{"formula": "amorphous InGaZnO4", "case": "O atom (neighbours Ga at 1.87 Å (which has 4 O), Zn at 1.96 Å (4 O), Zn at 2.14 Å (4 O), Ga at 2.24 Å (5 O)), defect-free, quenched sample 6, 1 eV broadening, energy scale calibrated to ZnO's measured peak", "xc": "r²SCAN with half a core hole", "remark": "not checked against measurements; a learned potential made the glass", "σ_peak (O K-edge absorption, 1st of 3 peaks) [Mb]": 1.13, "σ_abs at O K-edge peak 2 of 3 [Mb]": 1.09, "maximum cross-section of the 3rd of 3 peaks in the O K-edge absorption spectrum [Mb]": 0.45}